First-principles data

tetragonal Nb$_{14}$RuTa in P4/mmm was studied in r2SCAN meta-GGA, where its reflectance (450 nm) equals 59 %, its reflectance (550 nm) equals 60 %, its reflectance (633 nm) equals 60 % and its reflectance (650 nm) equals 60 %.
Within r2SCAN meta-GGA, tetragonal AuIrMg$_{2}$ in I4/mmm is found to have a reflectance (450 nm) of 55 %, a reflectance (550 nm) of 62 %, a reflectance (633 nm) of 65 % and a reflectance (650 nm) of 65 %.
tetragonal HfPd$_{6}$V in P4/mmm was studied in r2SCAN meta-GGA, where its reflectance (450 nm) equals 65 %, its reflectance (550 nm) equals 61 %, its reflectance (633 nm) equals 60 % and its reflectance (650 nm) equals 59 %.
Within r2SCAN meta-GGA, trigonal Cu$_{3}$P in P-3m1 is found to have a reflectance (450 nm) of 47 %, a reflectance (550 nm) of 53 %, a reflectance (633 nm) of 57 % and a reflectance (650 nm) of 57 %.